[r2SCAN+rVV10] bare TiN(100), reaction GaMe3 → GaMe2* + Me* (GaMe3 = trimethylgallium), 1.16 nm² cell (remark: the saddle may be that of another motion): Bader charge of the reacting Ga atom at the transition state = 1.23 e, Bader charge of the reacting C atom at the transition state = -0.40 e
[r2SCAN+rVV10] clean GaN(000-1)-(2×2) surface with Ga adatoms, reaction N2H4(g) → NH2* + NH2* (dissociative adsorption; NH2 goes to the N rest atom and NH2 to the Ga adatom) at an adatom and the nearest rest atom (bare Ga and bare N), 1.05 nm² simulation cell: Bader charge of the reacting Ga atom at the transition state = 1.66 e
[r2SCAN+rVV10] hydroxylated β-Ga2O3(010), with 5.8 terminal OH and 5.8 bridging OH per nm², reaction OH* + EtSH → SEt* + H2O (surface group's replacement), 1.37 nm² cell: Bader charge of the reacting Ga atom at the transition state = 1.95 e, Bader charge of the reacting O atom at the transition state = -1.23 e, Bader charge of the reacting S atom at the transition state = -0.43 e, Bader charge of the reacting H atom at the transition state = 0.41 e
[r2SCAN+rVV10] GaAs(110), with one OH on each top Ga and one H on each top As, etch step *Ga + *OH + HBr(g) → *Ga-Br + H2O(g) (HBr turning OH into H2O), 1.35 nm² cell (remark: the saddle covers only a later part of the step; the surface is metastable, as it has a lower form): Bader charge of the reacting Ga atom at the transition state = 1.09 e, Bader charge of the reacting O atom at the transition state = -1.29 e, Bader charge of the reacting Br atom at the transition state = -0.70 e, Bader charge of the reacting H atom at the transition state = 0.62 e
[r2SCAN+rVV10] otherwise H-covered GaN(0001), reaction NH2* + H* → NH3(g) (recombinative desorption) at two neighbouring top atoms (B-NH2 and Ga-H), H on three top atoms in four, 1.05 nm² cell (remark: the reference surface relaxed to a lower form): Bader charge of the reacting Ga atom at the transition state = 0.96 e, Bader charge of the reacting B atom at the transition state = 2.24 e, Bader charge of the reacting H atom at the transition state = 0.09 e, Bader charge of the reacting N atom at the transition state = -1.35 e
[r2SCAN+rVV10] clean Mo(110) surface, reaction GaMe3 → GaMe2* + Me* (GaMe3 = trimethylgallium) at a full inhibitor layer of butanethiol (bound by BuSH → C4H9S* + ½ H2; 5.9 per nm²), less one molecule per cell,, 1.54 nm² periodic slab model: Bader charge of the reacting Ga atom at the transition state = 0.65 e, Bader charge of the reacting C atom at the transition state = -0.42 e
[r2SCAN+rVV10] clean GaN(10-10), with one Al atom in the nearest like top site that isn't bonded to the site, reaction NH3(g) → NH2* + H* (dissociative adsorption; NH2 goes to the Ga atom and H to the N atom) at two bonded surface atoms (bare Ga and bare N), 1.32 nm² cell: Bader charge of the reacting Ga atom at the transition state = 1.68 e, Bader charge of the reacting H atom at the transition state = 0.50 e
[r2SCAN+rVV10] GaP(110) (clean surface), reaction PH3(g) → PH2* + H* (dissociative adsorption; PH2 goes to the Ga atom and H to the P atom) at two bonded surface atoms (bare Ga and bare P), computational cell spanning 1.25 nm^2 (remark: charges from the smooth valence density): Bader charge of the reacting Ga atom at the transition state = 0.84 e, Bader charge of the reacting H atom at the transition state = 0.05 e
[r2SCAN+rVV10] hydroxylated wurtzite ZnO(0001) surface with a bridging OH density of 5.6 nm⁻², reaction O-GaEt2* + H2O → O-GaEt(OH)* + C2H6 (co-reactant's ligand exchange; following O-H* + GaEt3 → O-GaEt2* + C2H6; the grafted Ga is bonded to one O and one OH of the surface), 1.08 nm² simulation cell (remark: the polar slab has an unscreened field; the saddle covers only a later part of the step): Bader charge of the reacting Ga atom at the transition state = 1.63 e, Bader charge of the reacting C atom at the transition state = -0.39 e
[r2SCAN+rVV10] otherwise clean Al0.5Ga0.5N(10-10), reaction NH3(g) + CH3* → NH2* + CH4(g) (exchange with a surface group; the molecule's H atom bonds to the surface group's C atom, and the rest of the molecule stays on the surface) at a surface Ga atom, a neighbouring N bears H, 1.27 nm² cell (remark: one random arrangement of the alloy; the saddle covers only a later part of the step): Bader charge of the reacting Ga atom at the transition state = 1.70 e, Bader charge of the reacting C atom at the transition state = -0.43 e, Bader charge of the reacting N atom at the transition state = -1.26 e, Bader charge of the reacting H atom at the transition state = 0.37 e
[r2SCAN+rVV10] H-covered GaN(0001) surface, reaction H* + H* → H2(g) (recombinative desorption) at two neighbouring top atoms (Sc-H and Ga-H), H adatoms at 0.75 per surface atom, 1.05 nm² cell: Bader charge of the reacting Ga atom at the transition state = 1.02 e, Bader charge of the reacting Sc atom at the transition state = 1.88 e